Formula; Symmetry; Method; Result
Hg3HfSe2Cl6; #164; r²SCAN+rVV10 shifted to the HSE06 gap; "long-wavelength index of refraction 2.11; high-frequency dielectric constant ε_∞ 4.47; optical constant n at 589 nm 2.20; static electronic birefringence 0.085; refractive-index anisotropy at 589 nm 0.101; Abbe number 18"
CrF3·3H2O; R3m; r²SCAN+U+rVV10 shifted to the HSE06 gap; "long-wavelength index of refraction 1.49; high-frequency dielectric constant ε_∞ 2.21; optical constant n at 589 nm 1.50; static electronic birefringence 0.059; refractive-index anisotropy at 589 nm 0.059; Abbe number 72"
Sr2AlUS6; #14; r²SCAN shifted to the HSE06 gap; "long-wavelength index of refraction 2.47; high-frequency dielectric constant ε_∞ 6.08; optical constant n at 589 nm 2.64; static electronic birefringence 0.014; refractive-index anisotropy at 589 nm 0.018; energy at which direct absorption first reaches 1 per micrometre 2.90 eV"
Cd2MnSe3; Cc; r²SCAN+rVV10 shifted to the HSE06 gap; "long-wavelength index of refraction 2.44; high-frequency dielectric constant ε_∞ 5.93; optical constant n at 589 nm 2.76; static electronic birefringence 0.003; refractive-index anisotropy at 589 nm 0.032; energy at which direct absorption first reaches 1 per micrometre 2.09 eV"